2H-aluminum nitride, Cd_Al defect, charge 0, spin 1/2, about C3v symmetry, nucleus: Al with 4 N at 1.87 to 1.90 Å, 1.9 Å from the atom with the most spin, mean of 3 alike | PBEsol on HSE06 geometries (remark: the isotropic part lacks core polarization) | isotropic ²⁷Al hyperfine coupling a: -14.5 MHz | axial ²⁷Al hyperfine coupling b (A∥ = a + 2b): 0.44 MHz
α-aluminium oxide, Ta_i defect, charge 0, spin 1/2, about C1 symmetry, nucleus: Al with 6 O at 1.83 to 2.05 Å, 2.96 Å from the atom with the most spin | HSE (remark: the isotropic part lacks core polarization) | isotropic ²⁷Al hyperfine coupling a: 19.5 MHz | axial ²⁷Al hyperfine coupling b (A∥ = a + 2b): 0.56 MHz